{"compound": "tungsten molybdenum sulfide W2MoS6", "system": "2D sheet, uniaxial Δa/a_0 = +1.2%, with a the shortest lattice vector", "method": "PBEsol", "mean electron effective mass [electron masses]": 0.37}
{"compound": "zirconium hafnium oxide ZrHfO4", "space_group": "P-4m2", "method": "LAK", "mean electron effective mass [electron masses]": 0.93}
{"compound": "ZrSnS4", "space_group": "I-4", "method": "PBEsol", "mean electron effective mass [electron masses]": 0.67}
{"compound": "O4SiZr", "space_group": "Cm", "method": "r2SCAN", "mean electron effective mass [electron masses]": 0.66}
{"compound": "strontium calcium fluoride SrCa2F6", "space_group": "P-3m1", "method": "r2SCAN", "mean electron effective mass [electron masses]": 0.55}
{"compound": "CuTaS3", "space_group": "Pnma", "system": "-2.25% uniaxial strain along [001]", "method": "GLLB-SC", "mean electron effective mass [electron masses]": 0.95}
{"compound": "Ge5N8Si", "space_group": "Pm", "system": "(001)-plane biaxial strain: +0.8%", "method": "RPBE", "mean electron effective mass [electron masses]": 0.31}
{"compound": "tantalum vanadium oxide TaVO5", "space_group": "P21/m", "system": "+0.5% uniaxial strain parallel to [100]", "method": "PBE", "mean electron effective mass [electron masses]": 2.54}